Simulation summary

the F-43m GaAs host with carbon incorporated at 3.12% of the arsenic lattice positions (6.9×10²⁰ cm⁻³) (periodic charge-neutral doping, pristine r2SCAN lattice constants, SOC not included) was studied in TASK on r2SCAN geometries (remark: the same calculation in HSE06 missed its lab check), where its theoretical band gap change of the undoped host at the same hole concentration in a jellium background equals 0.009 eV, its optical gap widening in a charged cell of the undoped host with as many holes and a uniform negative background equals 0.429 eV, its optical mass of the pristine host at the same hole density with compensating jellium equals 0.402 m_e and its ħω_p (unscreened, undoped host with jellium background, equal hole density) equals 1.54 eV.
3C-SiC (F-43m) containing 3.0×10²¹ cm⁻³ of substitutional Ga_Si (6.25% of the Si sublattice) (periodic charge-neutral doping, pristine r2SCAN lattice constants, SOC not included) was studied in r2SCAN (remark: the same calculation in HSE06 missed its lab check), where its theoretical band gap change of the undoped host at the same hole concentration in a jellium background equals 0.077 eV, its optical mass of the pristine host at the same hole density with compensating jellium equals 0.740 m_e and its ħω_p (unscreened, undoped host with jellium background, equal hole density) equals 2.37 eV.
Within TASK on r2SCAN geometries, SiGe (F-43m) with P on 3.12% of the Si sites (7.3×10²⁰ cm⁻³) (ordered alloy, periodic array of neutral dopants, at the undoped r2SCAN lattice, no spin-orbit coupling) (remark: the same calculation in HSE06 missed its lab check) is found to have a theoretical band gap change of the undoped host at the same electron concentration in a jellium background of -0.025 eV, an optical effective mass of the undoped host with the same number of electrons added in a jellium background of 0.352 m_e and an unscreened free-carrier plasma energy of the undoped crystal with as many electrons and a uniform neutralising background of 1.69 eV.
Within r2SCAN, crystalline germanium (Fd-3m) with 8.1×10²⁰ cm⁻³ of antimony impurities occupying 1.85% of the lattice sites (periodically doped with neutral impurities, r2SCAN cell parameters from before doping, excluding SOC, CB edge read at the L point) (remark: the same calculation in HSE06 missed its lab check; the band edge that is followed isn't the host's outermost in this method) is found to have a theoretical band gap change of the undoped host at the same electron concentration in a jellium background of -0.008 eV.
ZnO (P63mc) with F on 1.39% of the O sites (5.9×10²⁰ cm⁻³) (periodic array of neutral dopants, at the undoped r2SCAN lattice, no spin-orbit coupling) was studied in LAK on r2SCAN geometries (remark: the same calculation in HSE06 missed its lab check), where its theoretical band gap change of the undoped host at the same electron concentration in a jellium background equals -0.004 eV, its blue shift of the absorption edge of the undoped host at the same electron concentration in jellium equals 0.920 eV, its optical effective mass of the undoped host with the same number of electrons added in a jellium background equals 0.398 m_e and its unscreened free-carrier plasma energy of the undoped crystal with as many electrons and a uniform neutralising background equals 1.43 eV.
Within r2SCAN, 3C-SiC (F-43m) with N on 6.25% of the C sites (3.0×10²¹ cm⁻³) (periodic array of neutral dopants, at the undoped r2SCAN lattice, no spin-orbit coupling) (remark: the same calculation in HSE06 missed its lab check) is found to have a theoretical band gap change of the undoped host at the same electron concentration in a jellium background of -0.027 eV, an optical effective mass of the undoped host with the same number of electrons added in a jellium background of 0.411 m_e and an unscreened free-carrier plasma energy of the undoped crystal with as many electrons and a uniform neutralising background of 3.18 eV.
SiGe (F-43m) with B on 3.12% of the Si sites (7.3×10²⁰ cm⁻³) (ordered alloy, periodic array of neutral dopants, at the undoped r2SCAN lattice, no spin-orbit coupling) was studied in HSE06 on r2SCAN geometries (remark: this method missed its lab check), where its theoretical band gap change of the undoped host at the same hole concentration in a jellium background equals -0.006 eV, its optical mass of the pristine host at the same hole density with compensating jellium equals 0.321 m_e and its ħω_p (unscreened, undoped host with jellium background, equal hole density) equals 1.77 eV.
Within LAK on r2SCAN geometries, the F-43m InAs host with selenium incorporated at 3.12% of the arsenic lattice positions (5.6×10²⁰ cm⁻³) (non-SOC calculation, ordered array of charge-neutral dopants, undoped r2SCAN+rVV10 cell parameters) (remark: the same calculation in HSE06 missed its lab check) is found to have a theoretical band gap change of the undoped host at the same electron concentration in a jellium background of -0.007 eV.
Within r2SCAN, 4H-SiC (P63mc) doped with boron to 1.0×10²¹ cm⁻³ (2.08% of the silicon sites) (r2SCAN cell dimensions of the dopant-free crystal, periodic neutral dopants, h site 4-fold coordinated by C, local point group 3m, spin-orbit effects excluded) (remark: the same calculation in HSE06 missed its lab check; another form is close in energy, and other methods may prefer it) is found to have a theoretical band gap change of the undoped host at the same hole concentration in a jellium background of 0.025 eV, an optical mass of the pristine host at the same hole density with compensating jellium of 1.08 m_e and a ħω_p (unscreened, undoped host with jellium background, equal hole density) of 1.13 eV.
SnO2 (P42/mnm) at a substitutional F doping level of 8.6×10²⁰/cm³ (1.56% of O positions) (periodic charge-neutral doping, pristine r2SCAN lattice constants, SOC not included) was studied in TASK on r2SCAN geometries (remark: the same calculation in HSE06 missed its lab check), where its theoretical band gap change of the undoped host at the same electron concentration in a jellium background equals -0.013 eV, its blue shift of the absorption edge of the undoped host at the same electron concentration in jellium equals 1.193 eV, its optical effective mass of the undoped host with the same number of electrons added in a jellium background equals 0.387 m_e and its unscreened free-carrier plasma energy of the undoped crystal with as many electrons and a uniform neutralising background equals 1.75 eV.
GaN (P63mc) with Be on 2.08% of the Ga sites (9.2×10²⁰ cm⁻³) (periodic array of neutral dopants, at the undoped r2SCAN lattice, no spin-orbit coupling) was studied in HSE06 on r2SCAN geometries (remark: this method missed its lab check), where its theoretical band gap change of the undoped host at the same hole concentration in a jellium background equals -0.029 eV, its optical gap widening in a charged cell of the undoped host with as many holes and a uniform negative background equals 0.226 eV, its optical mass of the pristine host at the same hole density with compensating jellium equals 1.30 m_e and its ħω_p (unscreened, undoped host with jellium background, equal hole density) equals 0.985 eV.
β-Ga2O3 (C2/m) with Sn on 8.33% of the Ga sites (3.2×10²¹ cm⁻³) (periodic array of neutral dopants, site beside 6 O, at the undoped r2SCAN lattice, site symmetry m, no spin-orbit coupling) was studied in LAK on r2SCAN geometries (remark: the same calculation in HSE06 missed its lab check), where its theoretical band gap change of the undoped host at the same electron concentration in a jellium background equals -0.023 eV, its blue shift of the absorption edge of the undoped host at the same electron concentration in jellium equals 1.880 eV, its optical effective mass of the undoped host with the same number of electrons added in a jellium background equals 0.585 m_e and its unscreened free-carrier plasma energy of the undoped crystal with as many electrons and a uniform neutralising background equals 2.73 eV.